Calculated properties

- amorphous-phase InGaZnO4, Ga atom (bonded to 5 O; 3.47 Å from the defect) at an O vacancy (charge +2; the missing O was bonded to 1 In, 2 Ga and 1 Zn; nearest metals Ga at 2.2 Å, Ga at 2.2 Å, In at 2.3 Å, Zn at 2.7 Å and In at 3.3 Å): LAK on r2SCAN geometries (remark: such values missed their lab check; a learned potential made the glass; the sign means little, as η is near 1) ⁷¹Ga quadrupole coupling constant (C_Q) 9.3 MHz
- single O2 molecule in an interstitial position in amorphous 1:1 In-Zn oxide, average over sites adjacent to voids: HSE06 (remark: a learned potential made the glass; not checked against measurements, and a related check on crystals missed; the sites that gave a value needn't be typical) (0/-) CTL below the CBM 0.51 eV